Calculated properties

compound; space group; case; method; density of states within about 0.4 eV of the Fermi level [states/eV per atom]
Ta3Nb2TiC6; P-1; neutral Ti-on-Ta antisite (site 2 of 2), 24-atom cell; PBEsol; 0.336
Al2AuTi; P4/mmm; neutral titanium vacancy defect, 32-atom cell; optB88-vdW; 0.504